Formula; Space group; System; Method; Result
IrPtCu₂Al₈; P422; -; PET-MAD-S 1.6 (machine-learned potential); "Hill shear modulus 29.54 GPa; E_VRH 82.11 GPa; ω_max(Γ) of the simulation cell 342.1 cm⁻¹; ΔE_mix vs. I422 PtCuAl₄ and I422 IrCuAl₄ 0.244 meV atom⁻¹"
ordered Hf₀.₇₅Zr₀.₂₅SnSe₄; -; two-dimensional structure; DFT-PBEsol; work function φ 5.87 eV